CoRh (P4/mmm, tetragonal), at 12 GPa by DFT-PBE -> relative volume change -4.655 %
ZnSiN2 (zinc silicon nitride) (P-6m2, hexagonal), at 6 GPa by PBE+D3(BJ) -> relative volume change -5.071 %
PtCo2Al6 (P4/mmm, tetragonal), at 4 GPa by DFT-PBE -> relative volume change -3.016 %
2H-BaMnO3 (P63/mmc), at 1.5 GPa by DFT-PBEsol (remark: not the ground state) -> relative volume change -1.555 %
T′-praseodymium cuprate (I4/mmm, tetragonal), at 2.5 GPa by DFT-PBE -> relative volume change -1.735 %
Cr2HF (P-4m2, tetragonal), at 6 GPa by DFT-PBE (remark: not the ground state) -> relative volume change -10.99 %
PbCdSe2 (R3m, rhombohedral), at 2 GPa by DFT-PBEsol -> relative volume change -4.773 %
4H-germanium, at 1.5 GPa by DFT-PBE -> relative volume change -2.308 %